| formula | case | method | remark | change in adsorption energy from the clean surface (positive if weaker) [eV] |
|---|---|---|---|---|
| RhH(PF3)4 on NH-precovered Rh(111) (5.7 NH/nm²) | surface cell area 1.57 nm² | RPBE//rev-vdW-DF2 | the same calculation in rev-vdW-DF2 missed its lab check on clean surfaces; an adsorbed state may be short-lived; it binds differently on the clean surface | 0.54 |
| Ru(chd)(CO)3 adsorbed on Ru(10-15) precovered with 5.9 CO per nm² | 1.69 nm² cell, chd: 1,3-cyclohexadiene | RPBE//rev-vdW-DF2 | the same calculation in rev-vdW-DF2 missed its lab check on clean surfaces; an adsorbed state may be short-lived; it may split as it lands; it binds differently on the clean surface | 1.40 |
| HCHO on CO-precovered Ir(111) (7.8 CO/nm²) | surface cell area 1.03 nm² | RPBE//rev-vdW-DF2 | the same calculation in rev-vdW-DF2 missed its lab check on clean surfaces; the layer rearranges into a higher form than its reference, and a lower one may exist; an adsorbed state may be short-lived | 0.70 |
| Mo(CH2CHCH2)Cp(CO)2 adsorbed on Mo(110) precovered with 9.1 NH per nm² | 1.75 nm² cell | RPBE//rev-vdW-DF2 | the same calculation in rev-vdW-DF2 missed its lab check on clean surfaces; it may split as it lands; the layer has a lower arrangement that the search missed | 2.88 |